DFT results

compound; symmetry; case; theory; remark; result
Hf3Mg3Zr(0001) slab; P63/m; d_slab = 9.9 Å; N12; doubtful: it includes the strain energy of another functional's geometry; specific surface energy 1.47 J/m^2
CCs; P31m; neutral interstitial C (C_i), C-rich limit, 36-atom supercell; r²SCAN; -; defect formation enthalpy ΔH_f 0.70 eV